First-principles data

Compound & System & Method & Remark & G_rel of the 1st TS (forming Sn–F bond, 25 °C, zero at separated reactants) [kJ mol⁻¹] & Intermediate free energy referenced to the free reactants (bond not yet broken, entering group other than water bonded to the metal, 25 °C) [kJ mol⁻¹] & Relative free energy of TS2 at 25 °C (Sn-O cleavage, separated reactants taken as zero) [kJ mol⁻¹] & Free energy of the product complex with respect to the isolated reactants at 25 °C [kJ mol⁻¹] \\
\hline
aqueous HF attack on the Sn-O bond joining Sn(OH)3 and OZn(OH)(H2O)2 in a cluster model of an In/Ga/Zn/Sn oxide like IGZO or ITO & pathway with the entering group first bound to the metal, at 1 M etchant with 3 more explicit waters & ωB97M-V/C-PCM//B3LYP-D4 & this method missed its lab check; includes the metal's uptake of water; the metal may hold too few waters; forms with a further bridge, which can be much lower, were left out & -93.9 & -149.5 & -88.7 & -117.9 \\